Computed values

According to hybrid DFT (HSE06), ZrRh6Ge4 (P-6m2) has a D(E) averaged from about 0.4 eV below to about 0.4 eV above EF of 0.300 states/eV per atom, a modulus of rigidity (Hill average) of 86.27 GPa, a Hill-averaged Young's modulus of 228.9 GPa, a c11 of 328.4 GPa, a c12 of 148.1 GPa and a c13 of 181.5 GPa.

At the PET-OMAD-S (machine-learned potential) level, LaYRhCu (F-43m) shows an average volume per atom of 21.2 A^3/atom.

According to HSE12s, Sn2GeSi (P21/m) has a calculated E_gap of 0.55 eV.

According to PET-MAD-S 1.6 (machine-learned potential), the (010) face of CdHg2S2Se (Cmc21) (film thickness 3.6 Å) has a surface energy γ of 0.22 J/m2.